{"formula": "orthorhombic K2NaAlP2", "sg": "#72", "xc": "diffusion Monte Carlo on cohesion (with LDA's fixed nodes, against r²SCAN)", "cohesive energy correction ΔE_coh from diffusion quantum Monte Carlo [eV atom⁻¹]": 0.00}
{"formula": "hexagonal Sc2(SeO3)3", "sg": "#176", "xc": "diffusion Monte Carlo on cohesion (with LDA's fixed nodes, against r²SCAN)", "cohesive energy correction ΔE_coh from diffusion quantum Monte Carlo [eV atom⁻¹]": -0.06}